Computed values

Task: estimate the PBE result for tetragonal WSi2 (space group I4/mmm).
Answer: shear modulus 189.6 GPa and Young's modulus of elasticity 441 GPa
In experiments on it, the shear modulus is 204 GPa and the Young's modulus is 468 GPa.

Task: estimate the r2SCAN result for F$_6$NaNb (space group Fm$\bar{3}$m, cubic).
Answer: shear modulus 11 GPa and Young's modulus of elasticity 29 GPa

Task: estimate the r2SCAN+U result for Be$_6$Fe$_2$O$_9$ (space group Cm, monoclinic).
Answer: shear modulus 63 GPa and Young's modulus of elasticity 170 GPa

Task: estimate the r2SCAN result for Fe$_2$Si$_2$Zr (space group I4/mmm, tetragonal).
Answer: shear modulus 82 GPa and Young's modulus of elasticity 211 GPa

Q: What does r2SCAN give for PdYZn$_2$ (space group Cmcm, orthorhombic)?
A: The shear modulus is 24 GPa and the Young's modulus of elasticity is 67 GPa.

Q: What does PBE give for CuGdZn (space group Pnma, orthorhombic)?
A: The shear modulus is 20.5 GPa and the Young's modulus of elasticity is 56 GPa.

Q: What does PBE give for CoV$_3$Zr$_2$ (space group P6$_3$/mmc, hexagonal)?
A: The shear modulus is 46 GPa and the Young's modulus of elasticity is 127 GPa.

Task: estimate the r2SCAN result for Ir$_3$Sc (space group P4/mmm, tetragonal).
Answer: shear modulus 132 GPa and Young's modulus of elasticity 338 GPa

Task: estimate the r2SCAN result for PtRhV (space group Cmmm, orthorhombic).
Answer: shear modulus 140.4 GPa and Young's modulus of elasticity 353 GPa

Q: What does r2SCAN give for SrCrMoO7 (space group C2/m)?
A: The shear modulus is 13.2 GPa and the Young's modulus of elasticity is 33 GPa.

Q: What does r2SCAN give for Nb6SbTe (space group Pm-3)?
A: The shear modulus is 92 GPa and the Young's modulus of elasticity is 237 GPa.

Task: estimate the r2SCAN+rVV10 result for Ag$_3$LiTe$_2$ (space group P2$_1$, monoclinic).
Answer: shear modulus 15 GPa and Young's modulus of elasticity 42 GPa

Q: What does r2SCAN give for AlMgNaO$_3$ (space group C2/m, monoclinic)?
A: The shear modulus is 117.7 GPa and the Young's modulus of elasticity is 282 GPa.

Q: What does r2SCAN+rVV10 give for BrCl$_6$Ga$_2$Li (space group P1, triclinic)?
A: The shear modulus is 6.2 GPa and the Young's modulus of elasticity is 15.7 GPa.

Task: estimate the r2SCAN result for ZrNbBe2B2 (space group P63/mmc).
Answer: shear modulus 193 GPa and Young's modulus of elasticity 439 GPa

Q: What does r2SCAN give for Eu2Cu2SiAs (space group Pc)?
A: The shear modulus is 41 GPa and the Young's modulus of elasticity is 103 GPa.